InGaN2 [R3m] by r2SCAN meta-GGA → mean atomic volume 13.5 Å³ per atom